Task: estimate the HSE06 hybrid DFT result for V_Ge near the SiO<sub>2</sub>/Ge(001) interface (Δz = 4.9 Å into Ge from interface 1, site with coordination 4 (all Ge)) (remark: one site in one model; a nearby site is lower; a lower state of another sort isn't counted; not converged with the cell's size; this method missed its lab check).
Answer: U_eff = E(q+1) + E(q−1) − 2E(q) at q = -3 0.30 eV

Q: What does DD-PBE0 on HSE06 geometries give for the P-B pair (P<sub>N</sub>–B<sub>Ga</sub>) in alpha-gallium(III) nitride (charge +1, spin 1/2, about Cs symmetry, nucleus: P with 1 B at 2.15 Å and 3 Ga at 2.25 to 2.26 Å, part of the defect and with the most spin) (remark: this charge is never the stable one)?
A: The N↑ − N↓ in the atom's Voronoi cell is 0.336 electrons.

Task: estimate the HSE06 hybrid DFT result for the vacancy-N pair (V<sub>O</sub>–N<sub>O</sub>) in baddeleyite-type hafnia (on O bonded to 4 Hf at 2.20 Å on average and O bonded to 3 Hf at 2.08 Å on average, magnetization 0 μB per cell at charge +1 and 1 μB per cell at charge 0).
Answer: ε(+1/0) − E<sub>v</sub> 4.06 eV and E<sub>c</sub> − ε(+1/0) 1.66 eV

Task: estimate the r2SCAN meta-GGA result for a regular O atom near the interface of SiO2 on the polar faces of 4H-SiC (2.5 Å into the amorphous SiO2 from interface 2, the C face, (000-1), of 4H-SiC against SiO2, total charge +1, reaction: H in a bond of the channel → H on the interface's O) (remark: one path at one site in one model; the bonds that change differ from those named; may include a change elsewhere in the stack; not checked against measurements).
Answer: forward activation energy 1.57 eV, energy of the transition state relative to the final state 1.77 eV and reaction energy -0.20 eV

Task: estimate the rev-vdW-DF2//r²SCAN+rVV10 result for the reaction Cu(NH2)* + Cl* + NH3(g) → Cu(NH2)2* + HCl(g) at a top Cu atom (originally bonded to 4 Cl) on CuCl2(001) (1.67 nm² cell) (remark: not checked against measurements; a lower magnetic state may exist; another spin state is close in energy; its electronic state is in doubt).
Answer: reaction energy of the ligand's uptake 0.37 eV

Q: What does harmonic transition-state theory on rev-vdW-DF2 give for Al(CH₃)₂ClF* + RuF₄* -> Ru(CH₃)F₄* + Al(CH₃)ClF* on Al/Ru-terminated RuAl (110) (remark: this method missed its lab check on barriers; only an estimate, as no saddle converged; further bonds break past the saddle)?
A: The log10 of the backward rate constant in site⁻¹ s⁻¹ at 300 °C and unit coverages is 2.3.

Q: What does RPBE//rev-vdW-DF2 give for the reaction Rh(C2H4)2Cp(g) + 5 HCOOH(g) → Rh(s) + 2 C2H4(g) + 10 CO(g) + 15/2 H2(g) (remark: this method missed its lab check, putting depositions too far uphill)?
A: The reaction energy (electronic) is 10.00 eV, the ΔG at 200 °C with each gas at 1 bar is -1.16 eV, the ΔG at 300 °C with each gas at 1 bar is -3.05 eV and the ΔG at 400 °C with each gas at 1 bar is -4.95 eV.

Task: estimate the PBEsol on r²SCAN geometries result for Y diffusing by the vacancy mechanism in Ru<sub>2</sub>Al<sub>3</sub> (space group I4/mmm) (substitutional on the Ru site, paired with V_Ru) (remark: the same calculation in r2SCAN missed its lab check; an upper bound).
Answer: activation energy of diffusion at a fixed vacancy concentration 2.46 eV

Q: What does RPBE on r²SCAN geometries give for a Mo dopant on a Ni site in dinickel silicide (space group Pnma) (most favorable crystallographically distinct site, rich conditions limited only by the pure elements or spontaneous vacancies, no other intermetallics or compounds included) (remark: not checked against measurements)?
A: The heat of solution of bulk molybdenum at the Ni-rich limit is 0.83 eV and the heat of solution of bulk molybdenum at the Si-rich limit is 0.06 eV.

Task: estimate the B2GP-PLYP-D3(BJ)//ωB97X-D3(BJ) result for the gas-phase dissociative electron attachment e⁻ + Sb(NHMe)3 → Sb(NHMe)2 + NHMe⁻ (remark: not checked against measurements).
Answer: thermochemical threshold at 0 K 2.25 eV

Q: What does optB88-vdW on rev-vdW-DF2 geometries give for an ordered monolayer of the carboxylic acid C7H6O2 (R-COOH → RCOO* + ½ H2, R = phenyl) on bare Au(111) (3.92 molecules per nm², 2 per cell) (remark: not checked against measurements; without the herringbone reconstruction)?
A: The average reaction energy per adsorbate (uncoated surface and gas as reference, negative = favourable) is -0.17 eV.

Task: estimate the r²SCAN ΔSCF on r²SCAN+rVV10 geometries result for an Al atom (in CH3Al; bonded to C, and to 3 N of the surface) of reacted AlMe3 (split into CH3Al (on N) and 2 × CH3 (on Si)) on clean β-Si<sub>3</sub>N<sub>4</sub>(10-10) surface (surface coverage 0.76 nm⁻²) (remark: its lab check passed, but had no case like this; its calibration, in a metal, may not carry over; other products may be lower).
Answer: Al 2p3/2 BE (vs. E<sub>vac</sub> of the adsorbate-free surface, one-point calibration to experiment) 79.61 eV

Q: What does PBEsol ΔSCF on r²SCAN+rVV10 geometries give for a surface S atom (bonded to Ge, and to Hf of the adsorbate; accepting an H bond from S; 0.1 Å below the adsorbate-free surface's top heavy atom) beside the adsorbed product of the step S-H* + HfCl4 → S-HfCl3* + HCl on Ge(100)-(2×1), with one SH and one H on each dimer, and every SH on the same side of the row (coverage 0.78 per nm²) (remark: its lab check passed, but had no case like this; the product may have lower forms)?
A: The S 2p3/2 BE (vs. E<sub>vac</sub> of the adsorbate-free surface, one-point calibration to experiment) is 166.32 eV.

Task: estimate the optB86b-vdW on r²SCAN geometries result for Cd diffusing by the vacancy mechanism in titanium mononitride (space group Fm-3m) (substitutional on the N site, paired with a N vacancy, chemical potentials limited by the elemental phases or spontaneous vacancy formation, competing compounds neglected) (remark: the same calculation in r2SCAN missed its lab check; diffusion in real samples may be far faster).
Answer: diffusion activation energy at the equilibrium vacancy concentration under Ti-rich conditions 3.22 eV and diffusion activation energy at the equilibrium vacancy concentration under N-rich conditions 5.74 eV

Q: What does r²SCAN ΔSCF on r²SCAN+rVV10 geometries give for a Ru atom (in O3Ru; bonded to 3 O, and to In of the surface) of reacted RuO4 (split into O3Ru (on In and P) and O (on In and P)) on clean InP(110) (surface coverage 0.68 nm⁻²) (remark: not checked against measurements; other products may be lower; less sure, as electrons probably drifted into a level that the hole pulls down; less sure for a transition metal in a compound)?
A: The XPS chemical shift of Ru 3d5/2 vs. Ru bonded to 4 O in RuO<sub>4</sub>(g) is -9.51 eV and the screening term in ΔE<sub>B</sub>(Ru 3d5/2) relative to Ru bound to 4 O in RuO<sub>4</sub>(g) is -3.24 eV.

Task: estimate the ωB97M-V/SMD//B3LYP-D4 result for the cleavage of the B–O bond in the borosilicate glass model cluster B(OH)<sub>2</sub>–OSi(OH)<sub>3</sub> by aqueous H<sub>3</sub>PO<sub>4</sub> in the presence of H<sub>3</sub>O⁺ (3 more waters included explicitly, 1 mol dm⁻³ etchant with its components already associated, proceeds associatively) (remark: this method missed its lab check).
Answer: ΔG(separated reactants → reactant complex) at 25 °C 22.2 kJ/mol, Gibbs free energy change at 25 °C from the separated reactants to transition state 1 (B-O bond-forming step) 53.9 kJ/mol, G<sub>rel</sub> of the 1st intermediate (adduct, T = 25 °C, referenced to separated reactants) 42.3 kJ/mol, G(INT2, adduct) − G(separated reactants) at 25 °C 63.0 kJ/mol and Gibbs free energy of the product complex relative to the separated reactants at 25 °C 41.7 kJ/mol